## BaPd4As3 (P4/mmm)
r2SCAN results
formation energy from the elements: -0.63 eV/atom

## Tl2HgI8 (C2/m)
r2SCAN+rVV10 results
formation energy from the elements: -0.28 eV/atom

## monoclinic GaIrS$_{3}$ (P2$_{1}$/m, no. 11)
r2SCAN+rVV10 results
formation energy from the elements: -0.58 eV/atom

## rhombohedral KBa$_{3}$NbO$_{6}$ (R-3c, no. 167)
r2SCAN results
formation energy from the elements: -2.87 eV/atom

## monoclinic Zr$_{4}$C$_{2}$ON (P2/m, no. 10)
r2SCAN results
formation energy from the elements: -1.75 eV/atom

## trigonal V$_{6}$C$_{2}$N (P-3m1, no. 164)
r2SCAN results
formation energy from the elements: -0.75 eV/atom

## CaZr2Pt2 (I4/mmm)
r2SCAN results
formation energy from the elements: -0.92 eV/atom

## V4RuIr3 (Pmc21)
r2SCAN results
formation energy from the elements: -0.54 eV/atom

## orthorhombic Gd$_{2}$HfS$_{5}$ (Pnma, no. 62)
r2SCAN results
formation energy from the elements: -2.16 eV/atom

## monoclinic Tl$_{4}$TeSe (P2$_{1}$/m, no. 11)
r2SCAN+rVV10 results
formation energy from the elements: -0.36 eV/atom

## monoclinic Rb$_{2}$CaHg$_{2}$Se$_{4}$ (C2/m, no. 12)
r2SCAN+rVV10 results
formation energy from the elements: -1.14 eV/atom

## tetragonal CaF$_{2}$ (P4$_{2}$/mnm, no. 136)
r2SCAN results
formation energy from the elements: -4.16 eV/atom
lab value: CaF2 (Fm-3m): formation enthalpy -1219.6 kJ/mol